Computed values

r²SCAN with half a core hole predicts that an O atom (neighbours Ga at 1.87 Å (which has 5 O), Ga at 1.90 Å (5 O), Zn at 1.93 Å (4 O)) in amorphous InGaZnO4 of low density (5.53 g/cm³) (defect-free, quenched sample 7, 1 eV broadening, energy scale calibrated to ZnO's measured peak) (remark: not checked against measurements; a learned potential made the glass) has an oxygen K-edge photoabsorption cross section at peak 1 of 3 of 1.24 Mb, an O K-edge XAS peak cross-section (peak 2 of 3) of 1.00 Mb and an O K-edge XAS peak height (absolute cross section, 3rd of 3 peaks) of 0.57 Mb.
LAK with a full core hole on r²SCAN geometries predicts that an O atom (neighbours Ga at 1.92 Å (which has 5 O), In at 2.17 Å (6 O), In at 2.20 Å (5 O), In at 2.32 Å (5 O)) in a-InGaZnO (In:Ga:Zn = 3:2:1) (defect-free, quenched sample 1, 1 eV broadening, energy scale calibrated to ZnO's measured peak) (remark: not checked against measurements; a learned potential made the glass) has an oxygen K-edge photoabsorption cross section at peak 1 of 2 of 1.29 Mb and an O K-edge XAS peak cross-section (peak 2 of 2) of 0.73 Mb.